Computed values

Within r2SCAN+rVV10, a C(110) (Fd-3m)/GaN(110) (F-43m) stack is found to have a work of interfacial separation of 2.75 J m-2 and a shortest film–substrate distance of 1.49 angstrom. Within r2SCAN+rVV10, a FePt(101) (P4/mmm)/TiO2(101) (P4_2/mnm) stack (remark: this method failed a lab check: work of separation) is found to have a work of interfacial separation of 2.09 J m-2. Within r2SCAN+rVV10, an In(101) (I4/mmm)/Ge(100) (Fd-3m) stack, coincidence cell 2 is found to have a shortest film–substrate distance of 2.74 angstrom and an interfacial dipole of -0.409 eV. Within r2SCAN+rVV10, a Mo2C(101) (Pbcn)/La2O3(01-11) (P-3m1) stack is found to have a shortest film–substrate distance of 2.10 angstrom and an interfacial dipole of 2.12 eV. an Ag(111) (Fm-3m)/WN(0001) (P-6m2) stack was studied in r2SCAN+rVV10, where its work of interfacial separation equals 3.70 J m-2, its shortest film–substrate distance equals 2.91 angstrom and its interfacial contact potential equals -0.769 eV. Within r2SCAN+rVV10, a GeSe(100) (Pnma)/K2HgO2(001) (I4/mmm) stack is found to have a work of interfacial separation of 0.250 J m-2, a shortest film–substrate distance of 3.38 angstrom and an interfacial dipole of 0.941 eV. the interface of In0.25Ga0.75As0.1875Sb0.8125 with In0.25Al0.75As0.125Sb0.875, coherently strained to (001)-oriented GaSb was studied in HSE06 + SOC, where its conduction band step from In0.25Ga0.75As0.1875Sb0.8125 to In0.25Al0.75As0.125Sb0.875 equals 0.764 eV, its valence band step from In0.25Al0.75As0.125Sb0.875 to In0.25Ga0.75As0.1875Sb0.8125 equals 0.276 eV, its computed energy gap of In0.25Ga0.75As0.1875Sb0.8125 equals 0.335 eV and its computed energy gap of In0.25Al0.75As0.125Sb0.875 equals 1.37 eV. Within r2SCAN+rVV10, I-42d CuBSe2(101) on F-43m GaAs(110) is found to have a work of interfacial separation of 0.838 J m-2, a shortest film–substrate distance of 2.26 angstrom and an interfacial dipole of 0.00409 eV. CuI(110) (F-43m) covered by Nb2Se(100) (C2/m) was studied in r2SCAN+rVV10 with HSE06 band edges (remark: this method failed a lab check: a barrier's change between two metals on one substrate), where its Schottky barrier to the conduction band equals 1.78 eV and its Schottky barrier to the valence band equals 0.780 eV. Within r2SCAN+rVV10, a CaF2(110) (Fm-3m)/RbSmO2(10-14) (R-3m) stack is found to have a work of interfacial separation of 1.01 J m-2, a shortest film–substrate distance of 2.33 angstrom and an interfacial dipole of 0.710 eV. an InSb(110) (F-43m)/ScAuSn(110) (F-43m) junction was studied in r2SCAN+rVV10 with HSE06 band edges, where its valence band step from ScAuSn to InSb equals -0.648 eV and its conduction band step from ScAuSn to InSb equals -0.715 eV. a Ru5Si3(110) (Pbam)/La2GeI2(0001) (R-3m) stack was studied in r2SCAN+rVV10 (remark: this method failed a lab check: work of separation), where its work of interfacial separation equals 0.736 J m-2. CaCrO4(100) (I4_1/amd) covered by Ti(10-10) (P6_3/mmc) was studied in r2SCAN+rVV10 with HSE06 band edges (remark: this method failed a lab check: a barrier's change between two metals on one substrate), where its Schottky barrier to the conduction band equals 0.139 eV and its Schottky barrier to the valence band equals 3.42 eV. Within r2SCAN+rVV10, a GaPO4(0001) (P3_121)/AlPO4(0001) (P3_121) stack is found to have a shortest film–substrate distance of 1.75 angstrom. Within r2SCAN+rVV10, the orthorhombic perovskite-structured LaScO3(100)/Sc(0001) interface (remark: this method failed a lab check: a work of adhesion's change between two substrates) is found to have a work of separation (WoS) of 2.07 J m-2, a W_ad (capped at 2γ_metal) of 2.07 J m-2 and a contact angle (CA) of 67.7 °. Ia-3 Gd2O3(110) on P-43m Cu3TaS4(110) was studied in r2SCAN+rVV10, where its work of interfacial separation equals 1.07 J m-2, its shortest film–substrate distance equals 1.85 angstrom and its interfacial dipole equals -1.11 eV. an Al(100) (Fm-3m)/SrTiO3(100) (Pm-3m) stack was studied in r2SCAN+rVV10 (remark: this method failed a lab check: work of separation), where its work of interfacial separation equals 1.56 J m-2. the interface of β-In0.25Ga1.75O3 with β-Al0.25In0.5Ga1.25O3, coherently strained to (010)-oriented β-In0.25Ga1.75O3 was studied in a dielectric-dependent hybrid + SOC (remark: this method failed a lab check: barrier for holes), where its valence band step from β-Al0.25In0.5Ga1.25O3 to β-In0.25Ga1.75O3 equals -0.142 eV. Within r2SCAN+rVV10, a Nb5N6(0001) (P6_3/mcm)/CdTe(111)B (F-43m) stack (remark: this method failed a lab check: work of separation) is found to have a work of interfacial separation of 1.46 J m-2. Within r2SCAN+rVV10 with HSE06 band edges, MgTe(10-10) (P6_3mc) covered by PtIn2(111) (Fm-3m) (remark: this method failed a lab check: a barrier's change between two metals on one substrate) is found to have a Schottky barrier to the conduction band of 1.80 eV and a Schottky barrier to the valence band of 1.31 eV. Within r2SCAN meta-GGA, monoclinic HfTa3Ni3Al5 in Cm (partner: sapphire(0001)) is found to have a W_adh with a sapphire (0001) substrate from r²SCAN of 2.92 J m-2. Al on Si(110) was studied in r2SCAN meta-GGA, where its interfacial energy σ equals 1.05 J m-2. a ScNi2(100) (Fd-3m)/ZnF2(100) (P4_2/mnm) stack was studied in r2SCAN+rVV10, where its shortest film–substrate distance equals 1.96 angstrom and its interfacial dipole equals -1.58 eV. monolayer ZrS3 on Ti(0001) was studied in r2SCAN+rVV10 with HSE06 band edges (remark: the sheet didn't stay whole; this method failed a lab check: a barrier's change between two contacts, against spectra), where its Schottky barrier to the conduction band equals -0.0675 eV and its Schottky barrier to the valence band equals 2.09 eV.